Computed values

compound & space group & case & theory & remark & calculated band gap [eV] \\
\hline
Cu2ZnSnS4 & C2 & - & HSE & - & 1.36 \\
trigonal As$_4$Se$_7$Sn & P-3m1 & in the SnSb$_4$Se$_7$ lattice & BEEF-vdW & doubtful: so small a gap may close between the k-points & 0.04 \\
CdScPS & R3m & on the lattice of CdInPS & B3LYP & - & 3.08 \\
tetragonal Cs$_2$F$_4$O$_2$Te & I4/mmm & - & DFT-LDA & - & 3.20 \\